First-principles data

## a-Ga-Zn-O (cation ratio Ga:Zn = 1:1), O atom (neighbours Ga at 1.88 Å (which has 3 O), Ga at 1.92 Å (5 O), Zn at 1.99 Å (4 O); 1.79 Å from the defect) at an O vacancy with one H 4.0 Å away (charge -1; as H on metal; the missing O was bonded to 2 Ga and 2 Zn; the metals nearest to the vacant site are Ga at 1.3 Å, Zn at 1.8 Å, Zn at 2.1 Å, Zn at 3.2 Å and Zn at 3.4 Å)
r2SCAN meta-GGA results
remark: not checked against measurements; a learned potential made the glass; metals trap two of the electrons; without the cell's charged background, about 0.2 eV higher per unit of positive charge; with the core hole its sign may differ
initial-state O 1s binding-energy shift (relative to its element's mean in the defect-free film): -0.97 eV
initial-state O 1s binding-energy shift (relative to the same atom without the defect): -0.85 eV

## a-In-Ga-O (cation ratio In:Ga = 1:2), O atom (bonded to 1 In and 2 Ga; 3.23 Å from the defect) (the higher in shift of 2 such) at an O vacancy (charge 0; the missing O was bonded to 3 Ga; nearest metals Ga at 1.5 Å, Ga at 1.6 Å, Ga at 2.6 Å, In at 3.1 Å and Ga at 3.4 Å)
r2SCAN meta-GGA results
remark: not checked against measurements; a learned potential made the glass; with the core hole its sign may differ
initial-state O 1s binding-energy shift (relative to its element's mean in the defect-free film): -0.18 eV
initial-state O 1s binding-energy shift (relative to the same atom without the defect): -0.43 eV

## a-In-Zn-O (cation ratio In:Zn = 1:1), O atom (bonded to 1 In and 3 Zn; 3.13 Å from the defect) at an O vacancy with one H 2.3 Å away (charge -1; as H on metal; the missing O was bonded to 1 In and 3 Zn; the metals nearest to the vacant site are In at 1.9 Å, Zn at 2.0 Å, Zn at 2.2 Å, Zn at 2.2 Å and In at 3.0 Å)
r2SCAN meta-GGA results
remark: not checked against measurements; a learned potential made the glass; it may ionize in a larger cell; metals trap two of the electrons, and in HSE06 such forms are almost never as stable as charge +1; without the cell's charged background, about 0.2 eV higher per unit of positive charge; with the core hole its sign may differ
initial-state O 1s binding-energy shift (relative to its element's mean in the defect-free film): -0.23 eV
initial-state O 1s binding-energy shift (relative to the same atom without the defect): 0.07 eV

## amorphous In-Ga-Zn oxide (In:Ga:Zn = 3:2:1), O atom (bonded to 2 Ga and 1 Zn; 2.29 Å from the defect) at interstitial H (charge -1; as H on metal; nearest metals Ga at 1.6 Å, Zn at 1.8 Å, Ga at 2.9 Å, Ga at 3.2 Å and In at 3.4 Å)
r2SCAN meta-GGA results
remark: not checked against measurements; a learned potential made the glass; usually not the lowest form at this charge; without the cell's charged background, about 0.2 eV higher per unit of positive charge; with the core hole its sign may differ
initial-state O 1s binding-energy shift (relative to its element's mean in the defect-free film): 0.05 eV
initial-state O 1s binding-energy shift (relative to the same atom without the defect): -0.24 eV

## a-HfO₂ on a-InGaZn₄O₇, model's only O atom bonded to two Hf, one Ga and one Zn in the amorphous HfO2 in a stack
PBEsol on HSE06 geometries results
remark: atoms' shifts narrowly missed their lab check; one small model of the interface
initial-state O 1s binding-energy shift (relative to the mean line inside the amorphous HfO2): 0.09 eV

## amorphous mixed oxide of indium, gallium and zinc in the atomic proportions 4:1:1, O atom (bonded to 3 In; 3.92 Å from the defect) at interstitial H (charge +1; as a hydroxyl; nearest metals Ga at 2.6 Å, In at 2.6 Å, In at 2.8 Å, In at 3.0 Å and In at 3.3 Å)
r2SCAN meta-GGA results
remark: not checked against measurements; a learned potential made the glass; the structure isn't a minimum in HSE06; includes a lasting rearrangement of the glass; without the cell's charged background, about 0.2 eV higher per unit of positive charge; with the core hole its sign may differ
initial-state O 1s binding-energy shift (relative to its element's mean in the defect-free film): 0.34 eV
initial-state O 1s binding-energy shift (relative to the same atom without the defect): 0.37 eV

## amorphous mixed oxide of indium, gallium and zinc in the atomic proportions 1:2:1, O atom (bonded to 2 Ga and 2 Zn; 3.30 Å from the defect) at an O vacancy (charge 0; the missing O was bonded to 2 Ga and 1 Zn; nearest metals Zn at 1.6 Å, Ga at 1.7 Å, Ga at 2.3 Å, Ga at 2.8 Å and Zn at 3.7 Å)
r2SCAN meta-GGA results
remark: not checked against measurements; a learned potential made the glass; with the core hole its sign may differ
initial-state O 1s binding-energy shift (relative to its element's mean in the defect-free film): 0.51 eV
initial-state O 1s binding-energy shift (relative to the same atom without the defect): 0.06 eV

## amorphous Ga-Zn oxide (Ga:Zn = 5:1), O atom (bonded to 3 Ga; 3.69 Å from the defect) at interstitial H (charge -1; as H on metal; nearest metals Zn at 1.6 Å, Ga at 1.8 Å, Ga at 2.7 Å, Ga at 2.8 Å and Ga at 2.8 Å)
r2SCAN meta-GGA results
remark: not checked against measurements; a learned potential made the glass; usually not the lowest form at this charge; without the cell's charged background, about 0.2 eV higher per unit of positive charge; with the core hole its sign may differ
initial-state O 1s binding-energy shift (relative to its element's mean in the defect-free film): -0.11 eV
initial-state O 1s binding-energy shift (relative to the same atom without the defect): -0.12 eV

## amorphous Ga-Zn oxide (Ga:Zn = 1:5), O atom (bonded to 4 Zn; 3.24 Å from the defect) at an O vacancy holding two H (charge 0; as two H on metals; the missing O was bonded to 4 Zn; nearest metals Zn at 2.0 Å, Zn at 2.1 Å, Zn at 2.4 Å, Zn at 2.8 Å and Zn at 2.9 Å)
r2SCAN meta-GGA results
remark: not checked against measurements; a learned potential made the glass; includes a lasting rearrangement of the glass; with the core hole its sign may differ
initial-state O 1s binding-energy shift (relative to its element's mean in the defect-free film): 0.12 eV
initial-state O 1s binding-energy shift (relative to the same atom without the defect): 0.12 eV

## amorphous In-Ga oxide (In:Ga = 1:1), O atom (bonded to 3 In and 1 Ga; to 2 In and 1 Ga without the defect; 3.30 Å from the defect) at an O vacancy with one H 2.1 Å away (charge -1; as H on metal; the missing O was bonded to 2 In and 1 Ga; the metals nearest to the vacant site are Ga at 1.6 Å, In at 2.0 Å, In at 2.2 Å, In at 3.7 Å and Ga at 3.7 Å)
r2SCAN meta-GGA results
remark: not checked against measurements; a learned potential made the glass; it may ionize in a larger cell; metals trap two of the electrons, and in HSE06 such forms are almost never as stable as charge +1; without the cell's charged background, about 0.2 eV higher per unit of positive charge; with the core hole its sign may differ
initial-state O 1s binding-energy shift (relative to its element's mean in the defect-free film): -0.23 eV
initial-state O 1s binding-energy shift (relative to the same atom without the defect): -0.05 eV

## amorphous mixed oxide of indium, gallium and zinc in the atomic proportions 1:3:6, O atom (bonded to 1 In, 1 Ga and 2 Zn; 3.90 Å from the defect) at interstitial H (charge +1; as a hydroxyl; nearest metals Zn at 2.5 Å, Zn at 2.5 Å, Zn at 2.6 Å, Ga at 3.1 Å and In at 3.6 Å)
r2SCAN meta-GGA results
remark: not checked against measurements; a learned potential made the glass; includes a lasting rearrangement of the glass; without the cell's charged background, about 0.2 eV higher per unit of positive charge; with the core hole its sign may differ
initial-state O 1s binding-energy shift (relative to its element's mean in the defect-free film): 0.13 eV
initial-state O 1s binding-energy shift (relative to the same atom without the defect): 0.02 eV

## a-In-Zn-O (cation ratio In:Zn = 2:1), O atom (bonded to 4 Zn; 2.71 Å from the defect) at interstitial H (charge +1; as a hydroxyl; nearest metals Zn at 2.4 Å, Zn at 2.5 Å, Zn at 2.5 Å, In at 2.8 Å and Zn at 2.9 Å)
r2SCAN meta-GGA results
remark: not checked against measurements; a learned potential made the glass; without the cell's charged background, about 0.2 eV higher per unit of positive charge; with the core hole its sign may differ
initial-state O 1s binding-energy shift (relative to its element's mean in the defect-free film): -0.25 eV
initial-state O 1s binding-energy shift (relative to the same atom without the defect): 0.10 eV